Calculated properties

gaseous W(C2Me2)(CO)4, name: (2-butyne)tetracarbonyltungsten; PBE0-D3(BJ)//ωB97X-D3(BJ) (remark: not checked against measurements); vertical ionisation energy (VIE) 7.59 eV; adiabatic ionization energy 7.42 eV; electron affinity (vertical) 0.62 eV; electron affinity (adiabatic) 1.03 eV; VDE of the anion 2.04 eV